DFT results

SnGeSe2 in P21/m, sheet, 1 layer
functional: PBEsol
ionization potential: 4.81 eV

trigonal tin germanide SnGe$_{3}$(10-10) surface in P-3m1, hydrogen-terminated film, 14.4 Å thick
functional: PBE0+D3(BJ)-ATM
ionization potential: 4.81 eV

Ge5Si in Imm2, (100) surface, 8.0 Å film, hydrogen-capped
functional: LAK
ionization potential: 4.70 eV

rock-salt lead(II) telluride(001) surface, 16.4 Å thick film
functional: HSE06
ionization potential: 4.97 eV
measured: PbTe (Fm-3m): ionisation energy 4.9 eV (photoemission threshold)

orthorhombic BAl$_{2}$As$_{2}$Sb(100) surface in Imm2, 5.8 Å thick film
functional: PBE+D3(BJ)
ionization potential: 5.10 eV

orthorhombic SnSiO$_{4}$(010) surface in Cmmm, 9.8 Å thick film
functional: LDA
ionization potential: 7.22 eV

AlN in F-43m, (110) surface, 9.2 Å film
functional: LDA
ionization potential: 5.91 eV
measured: AlN (P63mc): ionisation energy 9.5 eV (air-exposed epitaxial film, unchanged after sputter and anneal, synchrotron ARUPS)

Ga3Al2Sb5, (11-20) film, about 9 Å thick ({110} on the underlying cubic axes), with P for the outermost Sb
functional: HSE06@PBE
ionization potential: 5.25 eV